First-principles data

Calculations on the reaction Co(Cp)* + H* → Co* + CpH* on Co/Si-terminated CoSi2(110) with rev-vdW-DF2 (remark: the saddle is only one stage's, and another may be higher; DFT didn't follow the whole path) yield a Co-C distance in the transition state (breaking bond) of 2.21 Å, a C-H distance in the transition state (forming bond) of 1.47 Å, a magnitude of the transition state's imaginary frequency (rigid slab) of 1135 cm-1, a net Bader charge on the adsorbate in the transition state of -0.31 e and a zero-point correction to the forward barrier of -0.08 eV.